Calculated properties

We ran LAK on r²SCAN geometries on a Ga atom (bonded to 5 O; to 4 O without the defect; 2.53 Å from the defect) at interstitial H (charge +1; as a hydroxyl; nearest metals Ga at 2.5 Å, Zn at 2.5 Å, Zn at 2.7 Å, Ga at 2.7 Å and Ga at 2.8 Å) in InGaZnO4 with an amorphous structure (remark: such values missed their lab check; a learned potential made the glass; includes a lasting rearrangement of the glass) and found that its quadrupole coupling C_Q of ⁷¹Ga is -19.8 MHz.